Computed values

AgInGeSe<sub>4</sub> (No. 82) | HSE06 | theoretical minimum direct energy gap 1.88 eV | theoretical electronic band gap E<sub>g</sub> with SOC included 1.80 eV; vs measured: AgInGeSe4 (tetragonal): band gap = 1.58 eV